In the lab, TiO2 (anatase, I41/amd) shows a mean surface energy of 0.7 J/m². When the (110) surface of anatase TiO2 (I41/amd) (9.3 Å film) is calculated with MACE-MPA-0 (machine-learned potential), the surface formation energy is 1.10 J/m².

We ran MACE-MPA-0 (machine-learned potential) on the (11-20) facet of zinc silicon nitride (ZnSiN2) (P3m1) (thickness t = 9.1 Å) and found that its surface formation energy is 0.95 J/m².

We ran DFT (PBE) on the (110) surface of IrPtCoAl3 (P4mm) (6.1 Å film) (remark: doubtful: it includes the strain energy of another functional's geometry) and found that its surface formation energy is 1.90 J/m².

We ran DFT (PBEsol) on the (100) TaMoC2 surface (Imm2) (thickness t = 4.4 Å) and found that its surface formation energy is 3.31 J/m².